First-principles data

[EAM (force field)] hcp ruthenium metal, +0.8% (0001) biaxial strain (remark: without LO-TO splitting): highest zone-center phonon frequency = 330 cm-1
[EAM (force field)] Fe₇Ni (space group #10) (remark: without LO-TO splitting): highest zone-center phonon frequency = 316 cm-1
[GGA-PBEsol] Ga₂AlAs₃ (space group #119), -1.2% (001) biaxial strain (remark: without LO-TO splitting): highest zone-center phonon frequency = 381 cm-1
[HSE] uranium trisilicide (space group #221), +1.5% (001) biaxial strain (remark: doubtful: the cells may be in different spin or electronic states, so their differences needn't come from the stated change; without LO-TO splitting): highest zone-center phonon frequency = 323 cm-1
[MACE-MPA-0 (machine-learned potential)] SrNi₂SiGe (space group #107) (remark: without LO-TO splitting): highest zone-center phonon frequency = 283 cm-1
[PET-OMat-S (machine-learned potential)] Cs₃OsO₄ (space group #139) (remark: without LO-TO splitting): highest zone-center phonon frequency = 781 cm-1
[r²SCAN] Ba₂PtNiSb₂ (space group #187) (remark: without LO-TO splitting): highest zone-center phonon frequency = 193 cm-1
[r²SCAN] Cd₂Hg₄Se₃Te₃ (space group #156) (remark: without LO-TO splitting): highest zone-center phonon frequency = 179 cm-1
[CHGNet 0.3.0+D3(BJ) (machine-learned potential)] C₄H₁₁NO₂ (space group #14), under 4.5 GPa pressure (remark: without LO-TO splitting): highest zone-center phonon frequency = 3369 cm-1
[r2SCAN+rVV10] Fe4PtPdNi2 (space group Cmmm) (remark: without LO-TO splitting): highest zone-center phonon frequency = 272 cm-1
[r²SCAN] Au₃TaS₃Te (space group #160) (remark: without LO-TO splitting): highest zone-center phonon frequency = 387 cm-1
[DFT-LDA] tetragonal CHN, under 2 GPa pressure (remark: without LO-TO splitting): highest zone-center phonon frequency = 2831 cm-1